DFT results

single aluminum adatom at an A-type step, with its square microfacet, on Rh(111) by transition-state theory on r2SCAN+rVV10 with PBEsol's prefactor (remark: this method missed its lab check on barriers; the slab's magnetism may be an artefact) -> terrace site-to-site jump frequency per path at 25 °C 1.4e+09 s⁻¹, terrace site-to-site jump frequency per path at 100 °C 7.1e+09 s⁻¹, terrace site-to-site jump frequency per path at 250 °C 4.4e+10 s⁻¹, terrace site-to-site jump frequency per path at 400 °C 1.2e+11 s⁻¹